[rVV10] ordered W0.75Mo0.25S0.75Se1.25 [P3m1], biaxial ε_∥ = -1%, (0001) plane: volume = 20.0 Å³ per atom
[optB88-vdW] IrCuAl3 [I4mm]: volume = 14.4 Å³ per atom
[r2SCAN] GeTi3O8 [P2/m]: theoretical smallest direct gap = 2.001 eV
[r²SCAN+SOC] Pb2In7 [P-31m]: theoretical band gap = 0.00 eV
[SevenNet-0 (machine-learned potential)] AuSrGe3 [I4mm]: bulk modulus = 62 GPa
[HSE06] PtCo5 [Cmmm]: magnetic moment = 1.71 μB per atom
[PBEsol] Al2GaNP2 [P3m1]: formation energy = -0.47 eV per atom
[HSE06] SnKBrI2 [P2_1/m]: theoretical smallest direct gap = 3.041 eV
[HISS] ordered In0.75Ga0.25As0.75Sb0.25 [R3m]: volume = 28.0 Å³ per atom
[r²SCAN+rVV10] ordered PbBrI0.5Cl0.5 [Pm]: highest zone-centre vibration of the computed cell = 158.7 cm⁻¹
[LDA] SrGeSe2 [Cm]: volume = 26.3 Å³ per atom
[r2SCAN] CuAsTe [Pmn2_1]: electron-phonon coupling constant λ = 0.465, electrons' mean free path at 300 K = 6.075 nm